Computed values

| Compound | Symmetry | Theory | Remark | Result |
|---|---|---|---|---|
| orthorhombic HfCuB | Cmcm | DFT-r2SCAN | - | density of states at the Fermi energy 0.23 per eV per atom |
| Gd2Co7-type Th2Fe7 | - | DFT-r2SCAN | metallic, and in good metals electrons carry most of the heat | B/G 2.19; longitudinal sound velocity vL 4.35 km/s; shear sound velocity 2.31 km/s; average sound speed v_avg 2.59 km/s; Debye temperature 306 K; minimum lattice thermal conductivity 0.79 W/(m·K) |
| triclinic Ba2PN3 | P-1 | DFT-r2SCAN | - | elastic tensor component C44 47.3 GPa; elastic tensor component C55 31.7 GPa; elastic tensor component C66 15.1 GPa; elastic tensor component C14 -2.5 GPa; elastic tensor component C15 1.2 GPa; elastic tensor component C16 -2.4 GPa |
| Ti4TaRh5 | P4/mmm | DFT-r2SCAN | - | bandgap calculated with spin–orbit coupling (SOC) 0.00 eV |
| monoclinic strontium carbonate | C2/m | DFT-HSE06 | - | computed smallest direct band-gap energy Eg,dir 6.27 eV; bandgap calculated with spin–orbit coupling (SOC) 6.20 eV |
| tetragonal CsMnAs | P4/nmm | DFT-HSE06 | - | computed band-gap energy 1.63 eV |
| tetragonal Ba2PdPt4Sb3 | P-4m2 | DFT-r2SCAN | - | average interband contribution to Im(ε) in the 800–2500 nm range 21 |
| trigonal Ba3MgPa2O9 | P-3m1 | DFT-r2SCAN | - | electron density-of-states effective mass 16 m₀; NC (300 K) 1.6e+21 cm⁻³; CB1–CB2 separation 0.00 eV; effective hole mass 2.2 m₀; density of states effective mass of holes 4.1 m₀; effective density of states for holes at T = 300 K 2.1e+20 cm⁻³ |